Compound	System	Functional	Remark	Result
non-crystalline WO3	reaction W-O + HBr → W-Br + H-O of one molecule with one W-O bond, at one 1.7 Å bond picked for a low transition state, with the attacked W bonded to 4 O, and the leaving O to 1 W	PBE0-D3(BJ) on r²SCAN+rVV10 geometries	a learned potential made the glass; its cells are open ones, with large voids; the molecule splits at another bond first; the attacked bond doesn't fully break	calculated supercell band gap at Γ in the product state 3.62 eV
amorphous La2Hf2O7	reaction Hf-O + HF → Hf-F + H-O of one molecule with one Hf-O bond, at one 2.03 Å bond picked for a low transition state, with the attacked Hf bonded to 6 O, and the leaving O to 1 Hf and 3 La at angles of 87°, 95° and 96° to the bond	PBE0-D3(BJ) on r²SCAN+rVV10 geometries	a learned potential made the glass; the molecule falls apart with no barrier; the attacked bond doesn't fully break	calculated supercell band gap at Γ in the product state 6.10 eV
amorphous GeSe2	reaction Se-Se + H2S → Se-SH + H-Se of one molecule with one Se-Se bond, at one 2.36 Å bond picked as typical, with the attacked Se bonded to 1 Se and 1 Ge, and the leaving Se to 1 Ge and 1 Se at an angle of 98° to the bond	PBE0-D3(BJ) on r²SCAN+rVV10 geometries	a learned potential made the glass; the highest of 2 saddles	calculated electronic gap of the cell at k = 0 in the transition state (TS) 2.08 eV
low-k organosilicate glass (SiCOH) with a 1:3 CH3:Si ratio (Si30C10O55H30 supercell)	reaction Si-CH3 + H2S → Si-SH + CH4 of one molecule with one Si-CH3 bond, one typical bond, r = 1.84 Å, θ(Si–C–X) = 110°/111°/111°, nearest neighbors of attacked Si: 3 O and 1 C, of leaving C: 3 H and 1 Si	PBE0-D3(BJ) on r²SCAN+rVV10 geometries	the glass is a bond-switching model; the saddle has a second imaginary mode	calculated electronic gap of the cell at k = 0 in the transition state (TS) 5.90 eV
amorphous SnO2	reaction Sn-O + CH3OH → Sn-OCH3 + H-O of one molecule with one Sn-O bond, at one 2.11 Å bond picked as typical, with the attacked Sn bonded to 6 O, and the leaving O to 3 Sn at angles of 104° and 104° to the bond	r²SCAN+rVV10	a learned potential made the glass; the molecule falls apart with no barrier	calculated supercell band gap at Γ in the product state 1.13 eV
non-crystalline Al2SiO5	reaction Al-O + NH3 → Al-NH2 + H-O of one molecule with one Al-O bond, local geometry of one site picked for low-energy transition and final states: 1.72 Å bond from the attacked Al (4 O ligands) to the leaving O (bound to 2 Al, 169° apart)	PBE0-D3(BJ) on r²SCAN+rVV10 geometries	a learned potential made the glass	calculated E_g(Γ) before the molecule arrives 6.62 eV; calculated HOMO–LUMO gap of the reactant-complex cell at Γ 6.64 eV
non-crystalline HfSiO4	reaction Si-O + HCl → Si-Cl + H-O of one molecule with one Si-O bond, attack on Si bonded to 4 O, cleaving one typical 1.62 Å bond to O that bridges 2 Si at 138°	PBE0-D3(BJ) on r²SCAN+rVV10 geometries	a learned potential made the glass	calculated E_g(Γ) before the molecule arrives 6.57 eV; calculated HOMO–LUMO gap of the reactant-complex cell at Γ 6.47 eV
amorphous Hf2Si2O5N2	reaction Hf-O + H2 → Hf-H + H-O of one molecule with one Hf-O bond, at one 2.11 Å bond picked as typical, with the attacked Hf bonded to 4 O and 2 N, and the leaving O to 1 Si and 2 Hf at angles of 97° and 100° to the bond	PBE0-D3(BJ) on r²SCAN+rVV10 geometries	a learned potential made the glass	calculated E_g(Γ) before the molecule arrives 4.96 eV; calculated HOMO–LUMO gap of the reactant-complex cell at Γ 5.17 eV; calculated electronic gap of the cell at k = 0 in the transition state (TS) 5.06 eV
amorphous SrTiO3	reaction Sr-O + HF → Sr-F + H-O of one molecule with one Sr-O bond, at one 2.54 Å bond picked for a low product, with the attacked Sr bonded to 7 O, and the leaving O to 1 Ti and 3 Sr at angles of 100°, 104° and 146° to the bond	PBE0-D3(BJ) on r²SCAN+rVV10 geometries	a learned potential made the glass	calculated E_g(Γ) before the molecule arrives 5.65 eV
silicon-rich amorphous SiN:H containing 13 at.% hydrogen (modeled as Si52N56H16)	reaction Si-Si + H2 → Si-H + H-Si of one molecule with one Si-Si bond, local environment of one typical 2.43 Å bond: 1 H, 2 N and 1 Si around the attacked Si, 3 N and 1 Si around the departing Si, with angles of 91°, 98° and 145° to the bond at the latter	PBE0-D3(BJ) on r²SCAN+rVV10 geometries	the glass is a bond-switching model	calculated E_g(Γ) before the molecule arrives 3.99 eV; calculated HOMO–LUMO gap of the reactant-complex cell at Γ 3.98 eV; calculated electronic gap of the cell at k = 0 in the transition state (TS) 3.79 eV; calculated supercell band gap at Γ in the product state 4.21 eV
non-crystalline In2O3	reaction In-O + CH3OH → In-OCH3 + H-O of one molecule with one In-O bond, at one 2.23 Å bond chosen for a low-lying TS, where the attacked In has 5 O neighbors and the leaving O has 4 In, at 95°, 109° and 111° to the bond	r²SCAN+rVV10	a learned potential made the glass; the molecule falls apart with no barrier	calculated supercell band gap at Γ in the product state 1.12 eV
amorphous GeO2	reaction Ge-O + HCl → Ge-Cl + H-O of one molecule with one Ge-O bond, at one 1.74 Å bond picked as typical, with the attacked Ge bonded to 4 O, and the leaving O to 2 Ge at an angle of 126° to the bond	PBE0-D3(BJ) on r²SCAN+rVV10 geometries	a learned potential made the glass; the highest of 2 saddles; the attacked bond doesn't fully break	calculated electronic gap of the cell at k = 0 in the transition state (TS) 4.84 eV
amorphous GeSe	reaction Ge-Ge + HCl → Ge-Cl + H-Ge of one molecule with one Ge-Ge bond, at one 2.6 Å bond picked for a low transition state, with the attacked Ge bonded to 3 Se and 1 Ge, and the leaving Ge to 2 Se and 1 Ge at angles of 92° and 93° to the bond	PBE0-D3(BJ) on r²SCAN+rVV10 geometries	a learned potential made the glass	calculated E_g(Γ) before the molecule arrives 1.99 eV; calculated HOMO–LUMO gap of the reactant-complex cell at Γ 2.06 eV
borophosphosilicate glass with a 3:2:14 molar ratio of boron to phosphorus to silicon (model composition Si28B6P4O75)	reaction P=O + H2 → P(H)-OH of one molecule with one P=O bond, P=O site (1.45 Å, chosen for a low product energy): attacked P bonded to 4 O, the O of the double bond to 1 P	PBE0-D3(BJ) on r²SCAN+rVV10 geometries	the glass is a bond-switching model	calculated E_g(Γ) before the molecule arrives 7.77 eV; calculated HOMO–LUMO gap of the reactant-complex cell at Γ 7.83 eV; calculated electronic gap of the cell at k = 0 in the transition state (TS) 6.72 eV; calculated supercell band gap at Γ in the product state 7.55 eV
non-crystalline As2Se3	reaction As-Se + HCl → As-Cl + H-Se of one molecule with one As-Se bond, attack on As bonded to 3 Se, cleaving one typical 2.41 Å bond to Se that bridges 2 As at 93°	PBE0-D3(BJ) on r²SCAN+rVV10 geometries	a learned potential made the glass	calculated E_g(Γ) before the molecule arrives 2.62 eV; calculated HOMO–LUMO gap of the reactant-complex cell at Γ 2.59 eV; calculated supercell band gap at Γ in the product state 2.62 eV
non-crystalline InGaZnO4	reaction Zn-O + H2 → Zn-H + H-O of one molecule with one Zn-O bond, one typical site, d(Zn–O) = 2.06 Å, ∠Zn–O–X = 84°, 115° and 138° to this bond, attacked Zn coordination 5 O, leaving O coordination 2 Zn + 2 In	PBE0-D3(BJ) on r²SCAN+rVV10 geometries	a learned potential made the glass	calculated E_g(Γ) before the molecule arrives 3.42 eV; calculated HOMO–LUMO gap of the reactant-complex cell at Γ 3.52 eV
amorphous MgSiO3	reaction Si-O + HBr → Si-Br + H-O of one molecule with one Si-O bond, at one 1.61 Å bond picked as typical, with the attacked Si bonded to 4 O, and the leaving O to 1 Si and 2 Mg at angles of 112° and 125° to the bond	PBE0-D3(BJ) on r²SCAN+rVV10 geometries	a learned potential made the glass; the molecule splits at another bond first	calculated supercell band gap at Γ in the product state 6.46 eV
amorphous Si36O75H6 cell representing SiO2 with one OH per six silicon atoms	reaction Si-OH + CH3OH → Si-OCH3 + H2O of one molecule with one Si-OH bond, single typical site, bond length 1.61 Å, target Si coordination: 4 O, leaving O coordination: 1 H and 1 Si, angle to the bond at O: 127°	PBE0-D3(BJ) on r²SCAN+rVV10 geometries	the glass is a bond-switching model	calculated E_g(Γ) before the molecule arrives 8.20 eV; calculated HOMO–LUMO gap of the reactant-complex cell at Γ 6.86 eV; calculated supercell band gap at Γ in the product state 7.28 eV
non-crystalline LaAlO3	reaction Al-O + HF → Al-F + H-O of one molecule with one Al-O bond, one site chosen for a low-lying TS, bond length 1.76 Å, attacked Al neighbors: 4 O, leaving O neighbors: 1 Al + 3 La, angles to the bond: 84°, 123°, 131°	PBE0-D3(BJ) on r²SCAN+rVV10 geometries	a learned potential made the glass; the molecule falls apart with no barrier; the attacked bond doesn't fully break	calculated supercell band gap at Γ in the product state 5.90 eV
hydrogen-free a-SiOC containing 9 at.% carbon (Si42C10O64 cell)	reaction Si-O + CH3OH → Si-OCH3 + H-O of one molecule with one Si-O bond, breaking one 1.67 Å bond, chosen for its low saddle-point energy, between an attacked Si with 4 O ligands and a leaving O linking 2 Si at an angle of 158°	PBE0-D3(BJ) on r²SCAN+rVV10 geometries	the glass is a bond-switching model	calculated E_g(Γ) before the molecule arrives 6.71 eV; calculated HOMO–LUMO gap of the reactant-complex cell at Γ 6.27 eV; calculated electronic gap of the cell at k = 0 in the transition state (TS) 6.71 eV; calculated supercell band gap at Γ in the product state 6.80 eV
amorphous SiBCN with 8 at.% H (Si28B24N54C8H10 model)	reaction Si-N + HBr → Si-Br + H-N of one molecule with one Si-N bond, one representative 1.67 Å bond, attacked Si coordinated by 3 N and 1 C, leaving N by 3 Si at 124° and 140° to that bond	PBE0-D3(BJ) on r²SCAN+rVV10 geometries	the glass is a bond-switching model; this glass's gap and easiest reactions may be those of defects	calculated E_g(Γ) before the molecule arrives 3.82 eV; calculated HOMO–LUMO gap of the reactant-complex cell at Γ 3.88 eV
non-crystalline TiO2	reaction Ti-O + CH3OH → Ti-OCH3 + H-O of one molecule with one Ti-O bond, at a typical 1.96 Å bond making Ti–O–Ti angles of 99° and 102°, target Ti bonded to 6 O, leaving O to 3 Ti	PBE0-D3(BJ) on r²SCAN+rVV10 geometries	a learned potential made the glass	calculated E_g(Γ) before the molecule arrives 4.97 eV; calculated HOMO–LUMO gap of the reactant-complex cell at Γ 4.97 eV
amorphous CaMgSi2O6	reaction Mg-O + HF → Mg-F + H-O of one molecule with one Mg-O bond, at one 2 Å bond picked for a low transition state, with the attacked Mg bonded to 5 O, and the leaving O to 1 Si, 2 Mg and 1 Ca at angles of 93°, 113° and 118° to the bond	PBE0-D3(BJ) on r²SCAN+rVV10 geometries	a learned potential made the glass	calculated E_g(Γ) before the molecule arrives 6.59 eV
non-crystalline TeO2	reaction Te-O + HF → Te-F + H-O of one molecule with one Te-O bond, attack on Te bonded to 4 O, cleaving one typical 1.99 Å bond to O that bridges 2 Te at 126°	PBE0-D3(BJ) on r²SCAN+rVV10 geometries	a learned potential made the glass; the molecule splits at another bond first; the attacked bond doesn't fully break	calculated supercell band gap at Γ in the product state 4.18 eV
non-crystalline HfAl2O5	reaction Al-O + HCl → Al-Cl + H-O of one molecule with one Al-O bond, at a typical 1.85 Å bond making Al–O–Al angles of 119° and 121°, target Al bonded to 4 O, leaving O to 3 Al	r²SCAN+rVV10	a learned potential made the glass; the molecule falls apart with no barrier	calculated supercell band gap at Γ in the product state 4.41 eV
hydrogenated amorphous silicon, with 10% H (modelled as H12Si108)	reaction Si-Si + CH3OH → Si-OCH3 + H-Si of one molecule with one Si-Si bond, at one 2.36 Å bond picked as typical, with the attacked Si bonded to 4 Si, and the leaving Si to 4 Si at angles of 88°, 102° and 111° to the bond	PBE0-D3(BJ) on r²SCAN+rVV10 geometries	a learned potential made the glass	calculated E_g(Γ) before the molecule arrives 2.23 eV; calculated HOMO–LUMO gap of the reactant-complex cell at Γ 2.23 eV; calculated supercell band gap at Γ in the product state 2.17 eV
amorphous SiOCN with 11 at.% H (Si40O40N18C10H14 model)	reaction Si-O + H2S → Si-SH + H-O of one molecule with one Si-O bond, for cleavage of one typical 1.66 Å bond between the Si under attack (bound to 2 O, 1 N, 1 C) and the departing O (bound to 2 Si, bond angle 120°)	r²SCAN+rVV10	the glass is a bond-switching model; the attacked bond doesn't fully break	calculated electronic gap of the cell at k = 0 in the transition state (TS) 4.22 eV; calculated supercell band gap at Γ in the product state 4.13 eV
non-crystalline ZrO2	reaction Zr-O + HBr → Zr-Br + H-O of one molecule with one Zr-O bond, at a typical 2.18 Å bond making Zr–O–Zr angles of 102° and 103°, target Zr bonded to 7 O, leaving O to 3 Zr	PBE0-D3(BJ) on r²SCAN+rVV10 geometries	a learned potential made the glass; the attacked bond doesn't fully break	calculated electronic gap of the cell at k = 0 in the transition state (TS) 5.78 eV; calculated supercell band gap at Γ in the product state 5.80 eV
BSG (Si30B8O72, B:Si = 4:15)	reaction B-O + HCl → B-Cl + H-O of one molecule with one B-O bond, local environment of one typical 1.37 Å bond: 3 O around the attacked B, 1 B and 1 Si around the departing O, with a 131° bond angle at the latter	PBE0-D3(BJ) on r²SCAN+rVV10 geometries	the glass is a bond-switching model; the highest of 2 saddles	calculated electronic gap of the cell at k = 0 in the transition state (TS) 7.08 eV
amorphous Nb2O5	reaction Nb-O + CH3OH → Nb-OCH3 + H-O of one molecule with one Nb-O bond, at one 1.8 Å bond picked for a low product, with the attacked Nb bonded to 5 O, and the leaving O to 2 Nb at an angle of 142° to the bond	PBE0-D3(BJ) on r²SCAN+rVV10 geometries	a learned potential made the glass; the attacked bond doesn't fully break	calculated electronic gap of the cell at k = 0 in the transition state (TS) 4.85 eV; calculated supercell band gap at Γ in the product state 4.90 eV
threefold-coordinated (sp²) amorphous BN	reaction B-N + H2S → B-SH + H-N of one molecule with one B-N bond, one bond chosen for a low-lying TS, d(B–N) = 1.41 Å, ∠B–N–B = 112° and 123° from this bond, 3 N on the attacked B, 3 B on the leaving N	PBE0-D3(BJ) on r²SCAN+rVV10 geometries	the glass is a bond-switching model	calculated E_g(Γ) before the molecule arrives 4.03 eV; calculated HOMO–LUMO gap of the reactant-complex cell at Γ 4.04 eV
Si40O70 model of amorphous SiOₓ with x = 1.75	reaction Si-O + HBr → Si-Br + H-O of one molecule with one Si-O bond, attack on Si bonded to 4 O, cleaving one typical 1.62 Å bond to O that bridges 2 Si at 127°	PBE0-D3(BJ) on r²SCAN+rVV10 geometries	the glass is a bond-switching model	calculated E_g(Γ) before the molecule arrives 6.54 eV; calculated HOMO–LUMO gap of the reactant-complex cell at Γ 6.53 eV